Calculations on Rh₆ScC₂S₂ (#6) with TPSS yield a near-Fermi-level density of states (DOS, window half-width ≈ 0.4 eV) of 0.564 states/eV per atom. Calculations on PbHg6S7 (R3m) (on the lattice of PbCd6S7) with PBE yield a ⟨d_NN⟩ of 2.586 Å and a ⟨d_NN⟩ (Hg site, 4-fold coordination) of 2.578 Å.